PW91 run on FeCoNi (P3m1, No. 156), (11-20)-oriented surface, 5.0-Å-thick slab finished: magnetic moment = 1.8 μB/atom
DFT-LDA run on CaHfPt₂ (Amm2, No. 38) finished: calculated E_g = 0.0 eV
PET-OMat-S+D3(BJ) (machine-learned potential) run on Mg₃Zn₃S₅Se (P3m1, No. 156), Ga_Zn defect (site 1 of 3), substitution level 1/12 finished: substitutional energy = 0.9 eV
DFT (PBE) run on TiNbB₄ (P6/mmm, No. 191), Cl_B defect, substitution level 1/16 finished: average DOS within approximately ±0.4 eV of the Fermi level = 0.316 states/eV per atom
WC run on L12 Ni₃Fe finished: magnetic moment = 1.2 μB/atom; vs measured: saturation moment per atom = 1.22 μB (single crystal, 300 K, atomically ordered, volume magnetization)
DFT (PBEsol) run on Mg₂CdZn₃O₆ (P3m1, No. 156) finished: elastic modulus C13 = 107.7 GPa, elastic modulus C33 = 298.7 GPa, elastic modulus C44 = 63.02 GPa
DFT (PBEsol) run on hafnium zirconate (HfZrO₄) (I-4m2, No. 119), F_O defect (next to 1 Hf and 2 Zr), dopant: F, 25% (remark: doubtful: the moment doesn't fit the electron count, so bands are partly filled on this k-mesh) finished: total spin moment per cell = 0.858 μB, largest local spin magnetic moment μ_spin = 0.316 μB
GLLB-SC run on MoSeTe (P-3m1, No. 164), two-dimensional crystal, 2-layer-thick film finished: calculated minimum direct band gap = 1.753 eV
DFT (PBE) run on elemental sulfur (S) (P3₂21, No. 154), Se_S defect, substitution level 1/27 finished: a = 5.174 angstrom, lattice parameter c = 4.427 angstrom, mean distance between the dopant and its 2 nearest neighbours = 2.231 angstrom, ΔV_atom/V_atom = -0.024 %
MACE-MPA-0+D3(BJ) (machine-learned potential) run on Bi2O2Se (I4/mmm), neutral Bi vacancy, 25-atom cell, from the pure elements finished: defect formation enthalpy ΔH_f = 4.3 eV
DFT (PBEsol) run on wurtzite aluminium nitride (P6₃mc, No. 186), (10-10)-oriented surface, 5.4-Å-thick slab finished: ionization energy = 5.7 eV; vs measured: AlN (P63mc): ionisation energy = 9.5 eV (air-exposed epitaxial film, unchanged after sputter and anneal, synchrotron ARUPS)
DFT (PBE) run on MgZnSSe (P3m1, No. 156), (11-20)-oriented surface, 6.1-Å-thick slab finished: electron affinity χ = 3.4 eV
HSE06 hybrid DFT run on W₂S₃Se (P3m1, No. 156) finished: calculated largest energy gap near the Fermi level = 1.537 eV, calculated gap between the highest occupied and lowest unoccupied levels = 1.537 eV
PET-OMAD-S (machine-learned potential) run on ditantalum silicide (Ta₂Si) (Fm-3m, No. 225), V_Si⁰ defect, 24-site supercell, μ_Si at the Si-rich limit finished: defect formation enthalpy ΔH_f = 2.4 eV
DFT (PBEsol) run on ScBi₂AlO₆ (R-3, No. 148), Sn_Bi defect, substitution level 1/8 finished: substitutional energy = 0.6 eV
DFT (PBEsol) run on InAlO3 (C2/m) finished: formation energy per atom = -2.3 eV atom⁻¹
r2SCAN meta-GGA run on MgHgZnTe₃ (P3m1, No. 156), (11-20)-oriented surface, 4.5-Å-thick slab finished: electron affinity χ = 3.2 eV
DFT (PBEsol) run on HfZr₂S₆ (P-3m1, No. 164), (11-20)-oriented surface, 9.4-Å-thick slab finished: ionization energy = 5.1 eV
r2SCAN meta-GGA run on CoNiCu (I4mm, No. 107), (100)-oriented surface, 6.2-Å-thick slab (remark: doubtful: it includes the strain energy of another functional's geometry) finished: specific surface energy = 2.3 J m-2
HSE06+D3(BJ) run on cubic potassium tetrahydridoborate (F-43m, No. 216) finished: calculated E_g = 7.5 eV
AM05 run on TaNb (Cmme, No. 67), (010)-oriented surface, 9.4-Å-thick slab finished: E_vac − E_F = 4.3 eV
DFT (PBE) run on NiCu₆ (C2/m, No. 12) finished: formation energy per atom = 0.0 eV atom⁻¹
PBE+D3(BJ) run on Ta₂WMoS₈ (P1, No. 1), Cl_S defect (site 2 of 8), substitution level 1/16 finished: average DOS within approximately ±0.4 eV of the Fermi level = 0.336 states/eV per atom
r2SCAN meta-GGA run on InGaAs2 (P3m1), (11-20) surface, 4.1 Å film finished: calculated E_g = 2.1 eV; vs measured: Ga0.5In0.5As (alloy): band gap = 0.8 eV (polycrystal, 100 K, direct, n = 5e16 to 2.5e18 cm-3, photoconductivity)
DFT (PBEsol) run on NiIr (P4/mmm, No. 123) (remark: doubtful: it includes the strain energy of another functional's geometry) finished: mixing enthalpy (reference states: Ir and Ni, both in space group Fm-3m) = 48.74 meV/atom
r2SCAN+D3(BJ) run on 2H-stannic sulfide finished: ω_max(Γ) of the simulation cell = 345.1 cm-1
DFT (PBE) run on InAlPSb (P3m1, No. 156), (11-20)-oriented surface, 4.3-Å-thick slab finished: mean distance to the closest neighbouring atom = 2.451 angstrom, slab thickness d between the centres of the outermost atoms = 2.929 angstrom, shortest interatomic distance = 2.321 angstrom
r2SCAN meta-GGA run on Sr₂SeS (P4/mmm, No. 123), (110)-oriented surface, 6.2-Å-thick slab finished: mean distance to the closest neighbouring atom = 3.005 angstrom, slab thickness d between the centres of the outermost atoms = 3.260 angstrom, shortest interatomic distance = 2.924 angstrom
revPBE+D3(BJ) run on KNaSe (F-43m), As substituting for Se, 1 in 8 (remark: doubtful: it includes the strain energy of another functional's geometry) finished: substitutional energy = 3.1 eV
DFT (PBE) run on Hf₃Ge₃N₄O₆ (Amm2, No. 38) (remark: doubtful: it includes the strain energy of another functional's geometry) finished: ΔE_mix vs. Cmcm Hf₃N₂O₃ and Cmcm Ge₃N₂O₃ = 90.79 meV/atom
revPBE run on FeNiO₂ (P4/mmm, No. 123) (remark: doubtful) finished: average DOS within approximately ±0.4 eV of the Fermi level = 1.057 states/eV per atom, degree of spin polarisation around E_F = -40.29 %
SevenNet-0+D3(BJ) (machine-learned potential) run on TlGaSSe (P3m1, No. 156), two-dimensional crystal, 3-layer-thick film finished: cleavage energy = 0.4 J m-2